Compound	System	Functional	Remark	Alloy formation energy referenced to the corresponding WS2 and WSe2 sheets [meV/atom]
W3SeS5	2D sheet	HSE	doubtful: it includes the strain energy of another functional's geometry	0.189